DFT results

| Formula | Space group | System | Theory | Remark | Result | expt. |
|---|---|---|---|---|---|---|
| h-boron nitride | #194 | -3% biaxial strain in the (0001) plane | r²SCAN+rVV10 | doubtful | harmonic mean of the directional hole effective masses 0.972 m_0 | - |
| F₉Fe₂V | #164 | - | PBE+U | - | ΔEf -2.86 eV/atom | - |
| B2 ruthenium aluminide | #221 | - | PBE+SOC | - | density of states within about 0.2 eV of the Fermi energy 0.747 states/eV per atom | - |
| M'-type lutetium tantalate | - | - | DFT (PBE) | - | me* 1.96 m_0 | - |
| N₂SrZr | #166 | - | DFT (PBE) | - | volume per atom 14.7 Å^3/atom | - |
| Mg₄S₂SeTe | #8 | - | DFT (PBEsol) | - | ΔEf -1.19 eV/atom | - |
| GeNiRu₃Si₂ | #62 | - | DFT (PBE) | - | net magnetic moment μ 0.00 μ_B/atom | - |
| cubic perovskite lanthanum aluminate | - | +2.25% biaxial strain in the (001) plane, other dimensions held | DFT-LDA | - | mean distance to the closest neighbouring atom 2.052 angstrom; min. La–1NN distance 2.679 angstrom; largest La–ligand distance in the first coordination shell 2.709 angstrom | - |
| AlInN2 | Cmmm | - | DFT (PBE) | - | calculated VBM–CBM gap 1.71 eV | Al0.5In0.5N (alloy, wurtzite, P63mc): optical gap 2.56 eV (film, sputtered on sapphire, degenerate n-type 10^20-10^21 cm-3, Burstein-Moss shifted) |
| HfSe₄Ti | - | two-dimensional crystal | DFT (r2SCAN) | - | E_vac − E_VBM 5.63 eV | - |
| Sn2PbSi | Pmm2 | +1.5% biaxial strain in the (001) plane | DFT (PBE) | - | volume per atom 34.4 Å^3/atom | - |
| AlGa₂Sb₃ | #156 | - | DFT (PBEsol) | - | Hill-averaged shear modulus GH 30.38 GPa; Young's modulus E in the Hill approximation 76.41 GPa; single-crystal elastic constant C11 98.30 GPa; single-crystal elastic constant C12 32.65 GPa; single-crystal elastic constant C13 26.57 GPa | - |